Simulation summary

When a (011̄2)-oriented surface of Ca₇ZnZr₈B₁₆O₄₈ [R3̄] is calculated with r2SCAN, the surface formation energy is 0.78 J/m^2. We ran r2SCAN+rVV10 on the (110) surface of SrRh4Bi12 [Im-3] and found that its surface formation energy is 0.86 J/m^2. When a (101̄)-oriented surface of Pd₅Se₄ (palladium selenide) [P2₁/c] is calculated with r2SCAN+rVV10, the surface formation energy is 0.97 J/m^2. We ran r2SCAN on a (105)-oriented surface of anti-ThCr2Si2-type BiLa₂O₂ (remark: perhaps lowered by a distortion) and found that its surface formation energy is 0.81 J/m^2.